We ran r²SCAN ΔSCF on an aluminum dopant on a silicon site neighboring a boron dopant on a carbon site (Al_Si–B_C) in 4H-silicon carbide (4H polytype, charge 0, on the C site with 4 Si at 1.89 Å and the Si site with 4 C at 1.89 to 1.90 Å, atom: Si with 3 C at 1.87 to 1.93 Å and 1 B at 1.93 Å, 1.9 Å from the defect) (remark: such values missed their lab check; the frozen core may make Si's shifts 10 to 20% too large) and found that its ΔE_B(Si 2p) relative to the same site in the perfect lattice is -0.50 eV, its Si 2p core-level shift with respect to the site-averaged pristine bulk value is -0.48 eV, its initial-state term of ΔE_B(Si 2p) (defective minus perfect crystal, same site) is -0.36 eV and its screening contribution to the Si 2p binding-energy shift with respect to the corresponding site in the pristine crystal is -0.14 eV.
When antisite silicon on the hafnium sublattice neighboring antisite silicon on the hafnium sublattice (Si_Hf–Si_Hf) in hafnium silicate in I4₁/amd (charge -2, atom: Si with 3 O at 1.70 to 1.77 Å and 1 Si at 2.36 Å, part of the defect) is calculated with HSE06 ΔSCF on r²SCAN geometries (remark: such values missed their lab check; the frozen core may make Si's shifts 10 to 20% too large), the Si 2p core-electron binding energy shift (ΔCEBE) relative to the pristine lattice is -0.50 eV.
When a Si atom (bonded to 4 Si at 2.38 to 2.48 Å; 1.4 Å from the defect's centre; 0.4 Å into the Si from the interface) at an O vacancy (charge 0; 1.0 Å into the amorphous SiO2 from the interface) in a stack of SiO₂ on (111)-oriented Si is calculated with r²SCAN ΔSCF on HSE06 geometries (remark: atoms' shifts narrowly missed their lab check; one small model of the interface; the frozen core made Si's shifts 12% too large in test molecules), the Si 2p binding energy shift with respect to the same atom without the defect is -0.69 eV.
We ran r²SCAN ΔSCF on HSE06 geometries on a Si atom (bonded to 3 C at 1.97 to 2.01 Å; 3.0 Å from the defect's centre; 0.5 Å into the 4H-SiC from the interface at the Si face (0001) of 4H-SiC) at an O vacancy with added H (charge -1; 1.6 Å into the amorphous SiO2 from the interface at the Si face (0001) of 4H-SiC) in a stack of nitrided SiO₂/4H-SiC (polar faces) (remark: atoms' shifts narrowly missed their lab check; one small model of the interface; a lower structure may be missing; the frozen core made Si's shifts 12% too large in test molecules) and found that its ΔE_B(Si 2p) relative to the mean E_B inside the 4H-SiC without the defect is -2.27 eV.